1. Ta(NMe2)5 adsorbed on fluorinated rutile TiO2(110), with 5.2 terminal F and 5.2 bridging F per nm², coverage 0.87 per nm², intact: RPBE-D3//r2SCAN+rVV10 (remark: not checked against measurements; the gap nearly closes, so it's sensitive to the cell and method; depends on the slab's thickness; the surface is metastable, as it has a lower form; at best metastable, as a reacted form is lower in r2SCAN+rVV10) Ead (negative values indicate attraction to the surface) -1.62 eV
2. SiCl4 adsorbed on Ni/Si-terminated NiSi(111) precovered with 6.9 CO per nm², 1.16 nm² cell: RPBE//rev-vdW-DF2 (remark: the same calculation in rev-vdW-DF2 missed its lab check on clean surfaces; the surface itself rearranges) adsorption energy, with more negative values meaning stronger binding 0.41 eV, adsorption energy relative to that on the clean surface (positive = destabilized) 0.17 eV